* cubic BAs (space group F-43m), +1.5% biaxial strain in the (001) plane: GFN1-xTB (tight binding) energy relative to the unstrained cell 5.761 meV/atom, mean in-plane stress, positive in tension 4.585 GPa
* wurtzite ZnS (space group P63mc), +1.5% biaxial strain in the (0001) plane, other dimensions held: PET-OMAD-S (machine-learned potential) energy relative to the unstrained cell 4.586 meV/atom, mean in-plane stress, positive in tension 2.477 GPa
* 2H-SiC (space group P63mc), +1.6% biaxial strain in the (0001) plane, other dimensions held: GFN1-xTB (tight binding) energy relative to the unstrained cell 9.037 meV/atom, mean in-plane stress, positive in tension 7.741 GPa
* BN (space group F-43m), +2.4% uniaxial strain along [001]: PET-OMat-S (machine-learned potential) energy relative to the unstrained cell 6.990 meV/atom, uniaxial stress, positive in tension 16.24 GPa
* ZnMgO2 (space group P-6m2), +2% biaxial strain in the (0001) plane: DFT-LDA energy relative to the unstrained cell 6.467 meV/atom, mean in-plane stress, positive in tension 4.643 GPa
* phi-In2Ag, -0.5% biaxial strain in the (001) plane: GGA-PBEsol (remark: doubtful) energy relative to the unstrained cell 0.429 meV/atom
* rock salt PbSe, -1.6% biaxial strain in the (001) plane: PBEsol+SOC energy relative to the unstrained cell 7.262 meV/atom, mean in-plane stress, positive in tension -2.658 GPa
* B2 RuAl (space group Pm-3m), +2.4% biaxial strain in the (001) plane: r2SCAN meta-GGA (remark: doubtful) energy relative to the unstrained cell 15.67 meV/atom
* rhombohedral BaTiO3 (space group R3m), +0.5% biaxial strain in the (0001) plane: rigid-ion Morse (force field) (remark: doubtful) energy relative to the unstrained cell 0.728 meV/atom, mean in-plane stress, positive in tension 1.827 GPa
* GaSrSiH (space group P3m1), +3.6% biaxial strain in the (0001) plane, other dimensions held: PET-OMat-S (machine-learned potential) energy relative to the unstrained cell 23.32 meV/atom, mean in-plane stress, positive in tension 5.030 GPa
* MgNaAs (space group P4/nmm), +1% biaxial strain in the (001) plane: PET-OMat-S (machine-learned potential) energy relative to the unstrained cell 0.946 meV/atom, mean in-plane stress, positive in tension 0.635 GPa
* YNiSb (space group F-43m), -1.5% uniaxial strain along [001]: PET-OMat-S (machine-learned potential) energy relative to the unstrained cell 2.777 meV/atom, uniaxial stress, positive in tension -2.778 GPa
* Si2GeSn (space group P-4m2), +2% biaxial strain in the (001) plane, other dimensions held: GGA-PBEsol energy relative to the unstrained cell 9.086 meV/atom, mean in-plane stress, positive in tension 2.909 GPa
* GaBP2 (space group P3m1), +2% biaxial strain in the (0001) plane: MS2 energy relative to the unstrained cell 9.597 meV/atom, mean in-plane stress, positive in tension 4.806 GPa
* graphite (C) (space group P63/mmc), +4.5% shear strain between [1-100] and [11-20]: GFN1-xTB (tight binding) energy relative to the unstrained cell 21.53 meV/atom, shear stress 18.30 GPa
* cubic Rb2S, +1.6% biaxial strain in the (001) plane, other dimensions held: MS2 energy relative to the unstrained cell 1.537 meV/atom, mean in-plane stress, positive in tension 0.638 GPa